## Al3As2P (Cc)
GFN1-xTB (tight binding) results
highest zone-centre vibration of the computed cell: 406.9 cm⁻¹
energy of mixing from AlP and AlAs in the F-43m structure: -25.39 meV/atom

## SnSi3 (R3m), Mg substituting for Si (site 2 of 6), 1 in 24
WC results
remark: doubtful: a missing or small moment may come from starting with too little spin, or none
net spin moment of the cell: 0.000 μB
largest spin moment on one atom: 0.000 μB

## AlB2-type B2Cr (11-20) surface, 5.9 Å thick layer
DFT-r2SCAN results
remark: doubtful: it includes the strain energy of another functional's geometry
surface energy: 2.9 J/m²

## NbO4Y (001) surface (P2/c), 7.9 Å thick layer
PW91 results
electron affinity: 3.6 eV